First-principles data

compound  symmetry  functional  calculated VBM–CBM gap [eV]
Ti7ThPb16O32  Cm, #8  r²SCANh  3.43
Cu5Ni4  I4/mmm, #139  r²SCAN+rVV10  0.00